Simulation summary

When unstrained HfO2 (phase not stated) is measured, the smallest direct gap is 5.9 eV. According to DFT-HSE06, orthorhombic-I hafnium(IV) oxide in Pbca, no. 61 (shear strain of +3% between the [001] and [010] directions) has a calculated direct gap Eg,dir of 6.158 eV.
At the PET-OMat-S (machine-learned potential) level, the lead zinc telluride Pb₃Zn₂Te₅ in Cm, no. 8 (remark: doubtful: it relaxed to a cell whose proportions differ from the given one's by over 8%) shows a G_Hill of 8.74 GPa, an E_Hill of 23.12 GPa, a Poisson's ratio (Voigt–Reuss–Hill average) of 0.322, a vL (polycrystal) of 2.274 km s⁻¹, a polycrystalline transverse sound velocity of 1.165 km s⁻¹ and a θD from elastic constants of 117.9 K.
According to rVV10, HfZr₂S₂Se₄ in P3m1, no. 156 ((0001) biaxial strain, ε = +1.5%) has a volume per atom of 25.5 A^3/atom.
According to HLE17, the La-Zn-Al compound LaZn₃Al in I4mm, no. 107 (uniaxially strained by +0.8% along [110]) has a near-Fermi-level density of states (DOS, window half-width ≈ 0.2 eV) of 0.658 states/eV per atom.
According to TM, the tungsten silicide WSi in P2₁3, no. 198 has a near-Fermi-level density of states (DOS, window half-width ≈ 0.2 eV) of 0.572 states/eV per atom.
At the DFT-HSE06 level, Sc2Fe3Ir in R-3m (spins parallel) shows a net magnetization of 1.16 μB/atom.
At the DFT-r2SCAN level, CuTlTe2 in I-42d (on the lattice of CuInTe2) shows a mean nearest-neighbour distance of 2.628 angstrom and a mean bond length between the Tl site and its 4 nearest neighbours of 2.877 angstrom.
According to N12, the Ta-Pd compound Ta₆Pd₇ in R3̄m, no. 166 has a calculated E_gap of 0.00 eV.
According to N12, the Ta-Rh-Au compound TaRhAu in I4mm, no. 107 has a calculated E_gap of 0.00 eV.
According to DFT-HSE06, ordered Cs₀.₅Na₀.₅ZnP in P4mm, no. 99 has a volume per atom of 24.7 A^3/atom.
At the HSE06+D3 level, the tin platinum sulfide Sn₂PtS₆ in C2/m, no. 12 (-1.5% biaxial strain in (001), no Poisson relaxation) shows a calculated E_gap of 2.26 eV.
According to DFT-PBEsol, ordered In₀.₂₅Al₀.₇₅P₀.₂₅As₀.₇₅ in Pmm2, no. 25 (uniaxially strained by -0.8% along [001]) has a volume per atom of 23.4 A^3/atom.